Calculated properties

Re4Os5B in P-3m1 | r²SCAN | crystal density: 21.03 g cm⁻³ | ΔE vs. competing phases: 28 meV/atom | E_coh: 7.72 eV atom⁻¹ | DOS(EF): 0.48 per eV per atom
LaCr3Sn in P21/m | r²SCAN | max. atomic moment: 3.01 Bohr magnetons | Js: 0.00 T | magnitude of the spin polarization at the Fermi level: 0.00 %
iron digermanide in Cmce | r²SCAN | max. atomic moment: 2.15 Bohr magnetons | Js: 0.00 T | magnitude of the spin polarization at the Fermi level: 0.00 % | energy gain of the FM state over the most stable alternative spin configuration: -139 meV per magnetic atom [experiment: FeGe2 (I4/mcm): ordered moment = 1 μB (for Fe, 4.2 K, approximate)]
Co2TaO6 in P-31m | r²SCAN | formation enthalpy: -1.89 eV atom⁻¹
Sr3As4O12Br2 in P-3 | r2SCAN+rVV10 | formation enthalpy: -2.04 eV atom⁻¹
Ni2Pd3Cu2Au in P4mm | r²SCAN | max. atomic moment: 0.90 Bohr magnetons | Js: 0.00 T | magnitude of the spin polarization at the Fermi level: 0.00 % | energy gain of the FM state over the most stable alternative spin configuration: -5 meV per magnetic atom
Li2Ba5W2TeO15 in P63mc | r2SCAN+U | computed direct band gap: 2.57 eV
CaNiSnN2 in R3m | r²SCAN | total magnetic moment per atom: 0.00 Bohr magnetons per atom
Tl6Ba6Hf4IrTa7O36 in R-3m | HSE06 | computed direct band gap: 3.02 eV
TiAg2 in P-3m1 | r2SCAN+D4 | crystal density: 8.57 g cm⁻³ | ΔE vs. competing phases: 150 meV/atom | DOS(EF): 0.74 per eV per atom
Tc2ZnSi3 in Amm2 | r²SCAN | total magnetic moment per atom: 0.00 Bohr magnetons per atom
potassium vanadium trioxide in Pbcm | r²SCAN | compression modulus: 33 GPa [experiment: bulk modulus = 84.7 GPa (single crystal, linear P-V fit, diamond-anvil single-crystal XRD)]